According to r²SCAN, Ta₇Cu₆ intermetallic (space group R-3m, No. 166) (biaxially strained by +0.5% in the (0001) plane) has a perpendicular strain ε_⊥ along the (0001) normal of -0.371 %. At the r2SCAN+D3(BJ) level, Hf2Sn3Te10 (space group P-3m1) (-1% biaxial strain in the (0001) plane) shows a perpendicular strain ε_⊥ along the (0001) normal of 0.703 %. At the GGA-PBEsol level, CsTmS2 (space group R-3m) (+2% biaxial strain in the (0001) plane) shows a perpendicular strain ε_⊥ along the (0001) normal of -1.154 %. At the HSE06 level, the manganese aluminum titanium oxide MnAl₂TiO₆ (space group R3, No. 146) (biaxially strained by +0.5% in the (0001) plane) (remark: not the ground state) shows a perpendicular strain ε_⊥ along the (0001) normal of -0.333 %. According to r²SCAN, the tungsten molybdenum nitride WMo₅N₃ (space group P3m1, No. 156) (biaxially strained by +3% in the (0001) plane) has a perpendicular strain ε_⊥ along the (0001) normal of -2.720 %. According to r2SCAN+rVV10, the tantalum tungsten vanadium telluride Ta₂WVTe₈ (space group P3m1, No. 156) (biaxially strained by -1.6% in the (0001) plane) has a perpendicular strain ε_⊥ along the (0001) normal of 0.637 %. According to r²SCAN, Pt₂Ni₃Pb₄ intermetallic (space group P3m1, No. 156) (biaxially strained by -1.5% in the (0001) plane) has a perpendicular strain ε_⊥ along the (0001) normal of 1.115 %. At the r²SCAN level, K2TiN2 (space group P-3m1) (-1.2% biaxial strain in the (0001) plane) shows a perpendicular strain ε_⊥ along the (0001) normal of 0.226 %. At the HSE06+D3 level, MgAl₂GeO₆ (space group P-3m1, No. 164) (biaxially strained by -2.4% in the (0001) plane) shows a perpendicular strain ε_⊥ along the (0001) normal of 1.844 %. At the r²SCAN level, TiTaNbMo₆ intermetallic (space group P312, No. 149) (biaxially strained by -1.5% in the (0001) plane) shows a perpendicular strain ε_⊥ along the (0001) normal of 1.894 %. At the r²SCAN level, Si4GeSn3 (space group P3m1) (-1.6% biaxial strain in the (0001) plane) shows a perpendicular strain ε_⊥ along the (0001) normal of 0.629 %. At the r²SCAN level, the sodium uranium oxide NaUO₄ (space group R-3m, No. 166) (biaxially strained by +1.2% in the (0001) plane) shows a perpendicular strain ε_⊥ along the (0001) normal of -1.223 %. At the r2SCAN+rVV10 level, CrP₂Se₆ (space group R3, No. 146) (biaxially strained by +3% in the (0001) plane) shows a perpendicular strain ε_⊥ along the (0001) normal of -1.218 %. At the r²SCAN level, In₄AlN₄Sb (space group R3m, No. 160) (biaxially strained by -1% in the (0001) plane) shows a perpendicular strain ε_⊥ along the (0001) normal of 0.781 %. According to HSE06, the ruthenium gallium chloride RuGaCl₆ (space group R-3, No. 148) (biaxially strained by -3% in the (0001) plane) has a perpendicular strain ε_⊥ along the (0001) normal of 2.034 %. According to HSE06, K2CdSnI6 (space group R3) (+2% biaxial strain in the (0001) plane) has a perpendicular strain ε_⊥ along the (0001) normal of -2.652 %. At the r²SCAN level, Ti6O (space group P-31c) (-1% biaxial strain in the (0001) plane) shows a perpendicular strain ε_⊥ along the (0001) normal of 0.552 %. At the r²SCAN level, dhcp Al (biaxially strained by +1.5% in the (0001) plane) shows a perpendicular strain ε_⊥ along the (0001) normal of -1.006 %. According to GGA-PBEsol, SiP2O7 (space group P63/m) (-1% biaxial strain in the (0001) plane) has a perpendicular strain ε_⊥ along the (0001) normal of 0.288 %. According to r²SCAN, the magnesium lanthanum arsenide Mg₂LaAs₂ (space group P-3m1, No. 164) (biaxially strained by +3% in the (0001) plane) has a perpendicular strain ε_⊥ along the (0001) normal of -2.319 %. According to r²SCAN, the palladium gold telluride Pd₂AuTe₆ (space group P-31m, No. 162) (biaxially strained by -1.2% in the (0001) plane) has a perpendicular strain ε_⊥ along the (0001) normal of 1.418 %. According to HSE06, Na₂Ta₂Se₃S (space group P3m1, No. 156) (biaxially strained by -2% in the (0001) plane) has a perpendicular strain ε_⊥ along the (0001) normal of 1.150 %. According to GGA-PBEsol, the barium scandium oxide Ba₃Sc₄O₉ (space group R-3, No. 148) (biaxially strained by -3% in the (0001) plane) has a perpendicular strain ε_⊥ along the (0001) normal of 1.516 %. At the GGA-PBEsol level, D019 Fe₃Ga (biaxially strained by +3% in the (0001) plane) shows a perpendicular strain ε_⊥ along the (0001) normal of -1.958 %.